Simulation summary

When Ag2Ga2Se3S (space group C2) is calculated with strained cells' levels (r2SCAN, without spin-orbit coupling), the deformation potential constant for holes is 2.1 eV.
We ran strained cells' levels (r2SCAN, without spin-orbit coupling) on ordered Mg0.75Cd0.25S (space group Pmn21) (temperature: 900, bands: hse06, carriers: holes, doping: 19) and found that its deformation potential constant for holes is 2.1 eV.
We ran strained cells' levels (r2SCAN, without spin-orbit coupling) on MgZn3O4 (space group Cm) and found that its deformation potential constant for holes is 1.4 eV.
When BeSb2Si (space group I-42d) is calculated with strained cells' levels (r2SCAN, without spin-orbit coupling), the deformation potential constant for holes is 2.5 eV.
We ran strained cells' levels (r2SCAN, without spin-orbit coupling) on O3SnZr (space group R-3) and found that its deformation potential constant for holes is 2.6 eV.
When Ba3CCl4O3 (space group Pnma) is calculated with strained cells' levels (r2SCAN, without spin-orbit coupling), the deformation potential constant for holes is 0.7 eV.
When rhombohedral Sb2Te3 (space group R-3m) is calculated with strained cells' levels (r2SCAN, without spin-orbit coupling), the deformation potential constant for holes is 5.3 eV.
We ran strained cells' levels (r2SCAN, without spin-orbit coupling) on BeCdTe2 (space group I-42d) and found that its deformation potential constant for holes is 1.4 eV.
When HfSnTe4 (space group Cmc21) is calculated with strained cells' levels (r2SCAN, without spin-orbit coupling), the deformation potential constant for holes is 1.1 eV.
We ran strained cells' levels (r2SCAN, without spin-orbit coupling) on ZnBe2Te3 (space group Imm2) (temperature: 600, bands: hse06, carriers: holes, doping: 19) and found that its deformation potential constant for holes is 2.7 eV.
When As2Se3 (space group Pnma) is calculated with strained cells' levels (r2SCAN, without spin-orbit coupling), the deformation potential constant for holes is 2.1 eV.
When AlS (space group P63/mmc) is calculated with strained cells' levels (r2SCAN, without spin-orbit coupling), the deformation potential constant for holes is 4.4 eV.
When KInBr4 (space group Pnna) is calculated with strained cells' levels (r2SCAN, without spin-orbit coupling), the deformation potential constant for holes is 0.8 eV.
When ordered Mg0.25Zn0.75Se (space group I-42m) is calculated with strained cells' levels (r2SCAN, without spin-orbit coupling), the deformation potential constant for holes is 1.3 eV.
When ordered Mg0.5Cd0.5Te0.5S0.5 (space group R3m) is calculated with strained cells' levels (r2SCAN, without spin-orbit coupling), the deformation potential constant for holes is 3.0 eV.
When Al4C2SeS (space group I-4) is calculated with strained cells' levels (r2SCAN, without spin-orbit coupling), the deformation potential constant for holes is 2.3 eV.